First-principles data

| compound | symmetry | system | method | remark | result |
|---|---|---|---|---|---|
| zinc-blende SiGe | F-43m | Ag on Si's site, an ordered alloy, in its lowest form at each charge | HSE06 hybrid DFT | the spin is unsure; not checked against measurements | transition level above the valence band top at a hydrostatic volume change of -1.5% (0/-1) 0.499 eV; transition level above the valence band top at a hydrostatic volume change of +1.5% (0/-1) 0.503 eV; transition level above the valence band top at -2% biaxial strain in the (001) plane in the most favourable orientation (0/-1) 0.475 eV; transition level above the valence band top at +2% biaxial strain in the (001) plane in the most favourable orientation (0/-1) 0.413 eV; transition level above the valence band top at -1% strain under uniaxial stress along [110] in the most favourable orientation (0/-1) 0.404 eV; transition level above the valence band top at +1% strain under uniaxial stress along [110] in the most favourable orientation (0/-1) 0.456 eV |
| MoO2(CH3C(O)CHC(CH2)O)(acac) adsorbed on Mo(321) | - | acac: acetylacetonate | optB88-vdW//rev-vdW-DF2 | the same calculation in rev-vdW-DF2 missed its lab check | formation energy (against Mo(s), CH4(g), H2O(g) and H2(g)) 2.13 eV |